As_Ge in GeIrMn2 (F-43m) (1 of 8 replaced) was studied in PET-OMat-S (machine-learned potential), where its substitution energy equals 0.66 eV.
Within PBEsol, Sn_Ga (site 2 of 3) in ordered Ga0.375Al0.625As (P3m1) (1 of 9 replaced) (remark: doubtful: it includes the strain energy of another functional's geometry) is found to have a substitution energy of 1.33 eV.
Within PET-OMAD-S (machine-learned potential), As substituting for S (site 3 of 3) in W2S3Te (P3m1) (1 in 12) (remark: doubtful: it includes the strain energy of another functional's geometry) is found to have a substitution energy of 1.43 eV.
Within PET-OMAD-S (machine-learned potential), Ga_Si in alpha-strontium disilicide (1 of 16 replaced) is found to have a substitution energy of -0.08 eV.
In substituting for Mo in WMoN2 (P3m1) (1 in 9) was studied in PBE (remark: doubtful: it includes the strain energy of another functional's geometry), where its substitution energy equals 1.87 eV.
Within LDA, W substituting for Li in hcp Li (P63/mmc) (1 in 48) is found to have a substitution energy of 4.16 eV.
Within PBE+D3(BJ), S_Te in Hf3Se4Te2 (P-3m1) (1 of 8 replaced) is found to have a substitution energy of -1.33 eV.
Within PBEsol, As_Si (next to 3 Ge and 1 Si) in GeSi2 (P3m1) (1 of 16 replaced) is found to have a substitution energy of 0.43 eV.
Within r2SCAN+D3(BJ), Zn_Ga in CuPt-ordered Ga0.5Al0.5As (1 of 7 replaced) (remark: doubtful: it includes the strain energy of another functional's geometry) is found to have a substitution energy of 1.02 eV.
Within PBE, Zr_Mo in β-molybdenum disilicide (P6_222) (1 of 9 replaced) (remark: doubtful: it includes the strain energy of another functional's geometry) is found to have a substitution energy of 0.07 eV.
As_Te (6-fold site) in indium(III) telluride (R-3m) (1 of 21 replaced) was studied in LDA (remark: doubtful: it includes the strain energy of another functional's geometry), where its substitution energy equals 0.80 eV.
Se_Te in S3Te (Im-3m) (1 of 8 replaced) was studied in AM05 (remark: doubtful: it includes the strain energy of another functional's geometry), where its substitution energy equals -0.12 eV.
Sb_Si (5-fold site) in CaIn2Si2 (P2) (1 of 12 replaced) was studied in r²SCAN (remark: doubtful: it includes the strain energy of another functional's geometry), where its substitution energy equals -0.71 eV.
A vanadium-for-Ti substitution in Hf3N6Ti2Zr (P-1) (1 of 4 replaced) was studied in PBEsol, where its substitution energy equals 1.64 eV.
Zr_Ta in ferroelectric lithium tantalate (R3c) (1 of 8 replaced) was studied in PBEsol, where its substitution energy equals 1.56 eV.
Within PET-OMat-S (machine-learned potential), Mn_Ti (site 3 of 3) in Al2C2Ti3V (P3m1) (1 of 12 replaced) is found to have a substitution energy of 1.24 eV.
Pd_Ru (next to 6 Pt and 6 Ru) in PtRu2 (R32) (1 of 16 replaced) was studied in LDA (remark: doubtful: it includes the strain energy of another functional's geometry), where its substitution energy equals 0.51 eV.
Within r²SCAN, Ge substituting for P (site 1 of 4) in Cu4SnP10 (R3m) (1 in 20) is found to have a substitution energy of 1.29 eV.
Cl substituting for O (next to 1 Pt and 2 Ru) in RuPtO4 (Cmmm) (1 in 16) was studied in PBEsol, where its substitution energy equals 2.55 eV.
Sb_Si in ordered Ge1.5Si1.5N4 (P31c) (1 of 6 replaced) was studied in PBE+D3(BJ) (remark: doubtful: it includes the strain energy of another functional's geometry), where its substitution energy equals 6.69 eV.
Se_N (6-fold site) in LaN2OTa (Fmmm) (1 of 12 replaced) was studied in PET-OMat-S (machine-learned potential), where its substitution energy equals 2.37 eV.
A vanadium-for-Nb substitution in C3Nb2Ta (P-3m1) (1 of 8 replaced) was studied in BLYP (remark: doubtful: it includes the strain energy of another functional's geometry), where its substitution energy equals 0.45 eV.
Within SevenNet-0 (machine-learned potential), F_O in low quartz (silica) (1 of 18 replaced) is found to have a substitution energy of 2.45 eV.
Bi_Ge (site 3 of 6) in ordered Si0.5Ge0.5 (Cm) (1 of 18 replaced) was studied in optB86b-vdW (remark: doubtful: it includes the strain energy of another functional's geometry), where its substitution energy equals 1.15 eV.
Within LDA, Ge_P in ordered Ga0.5Al0.5P0.5Sb0.5 (R3m) (1 of 7 replaced) (remark: doubtful: it includes the strain energy of another functional's geometry) is found to have a substitution energy of 0.76 eV.
Within PBEsol, W_Zr in ordered Hf0.25Zr0.25Ti0.5N (Pmmm) (1 of 4 replaced) (remark: doubtful) is found to have a substitution energy of 3.24 eV.
Ti substituting for Nb in TaNbC2 (P4/mmm) (1 in 8) was studied in SevenNet-l3i5 (machine-learned potential), where its substitution energy equals -1.10 eV.
Within MACE-MPA-0 (machine-learned potential), Pb_Bi in a sheet of BiSbTe3 (1 of 4 replaced) is found to have a substitution energy of -0.06 eV.
Within PET-OMAD-S (machine-learned potential), Be substituting for Al (site 1 of 4) in Al4BAs4Sb (P1) (1 in 12) is found to have a substitution energy of 0.40 eV.
Within PET-MAD-S 1.6 (machine-learned potential), As_Si (site 4 of 6) in GeSi11 (P1) (1 of 33 replaced) is found to have a substitution energy of 0.10 eV.
Within RPBE, Mo substituting for V in V2AlC MAX phase (P63/mmc) (1 in 16) (remark: doubtful: it includes the strain energy of another functional's geometry) is found to have a substitution energy of 0.50 eV.
Cl_S in a sheet of SSeW (1 of 12 replaced) was studied in PBE (remark: doubtful: it includes the strain energy of another functional's geometry), where its substitution energy equals 1.75 eV.